Computed values

| crystal | space group | theory | electron effective mass [m_e] |
|---|---|---|---|
| CoYbH3 | Pm-3m | r2SCAN meta-GGA | 2.30 |